Within DFT (PBEsol), YScIn2N4 (space group C2/m) is found to have an elastic Debye temperature θD of 531.3 K.